r2SCAN run on amorphous InGaZnO₄ (a-InGaZnO₄), O atom (bonded to 2 In, 1 Ga and 1 Zn; 3.12 Å from the defect) at an O vacancy holding one H (charge +1; as H on metal; the missing O was bonded to 1 In, 2 Ga and 1 Zn; nearest metals Zn at 2.0 Å, Ga at 2.2 Å, In at 2.3 Å, Zn at 3.3 Å and Ga at 3.4 Å) (remark: such values missed their lab check; a learned potential made the glass; includes a lasting rearrangement of the glass) finished: C_Q(¹⁷O) = 2.73 MHz, asymmetry ηQ of the quadrupole coupling tensor = 0.62